r2SCAN + one-dimensional multiphonon theory with HSE06 coupling gives Sc substituting for Si complexed with a C interstitial in 4H-SiC (on the quasi-cubic site of Si, net spin 1 μB at charge 0 and 0 μB at charge -1, in a metastable form at charge -1) (remark: such values missed their lab check badly, and real capture can be far faster) a direct multiphonon capture cross-section at 300 K (electron capture at charge 0) of 1.5e-15 cm².
DD-r2SCAN + one-dimensional multiphonon theory with HSE06 coupling predicts that interstitial H complexed with an O interstitial in monoclinic HfO2 in No. 14 (net spin 1 μB at charge -2 and 0 μB at charge -3, in a metastable form at charge -3) (remark: one charge is never the lowest (negative U); the pair isn't bound at some charges; the carrier changes its orbital on the way; one vibration describes it poorly; the host also self-traps holes; other routes probably dominate; such values missed their lab check badly, and real capture can be far faster) has a direct multiphonon capture cross-section at 300 K (hole capture at charge -3) of 7.2e-20 cm².